Simulation summary

CdZn3Se2Te2 (R3m)
functional: SevenNet-0 (machine-learned potential)
formation energy: -0.32 eV/atom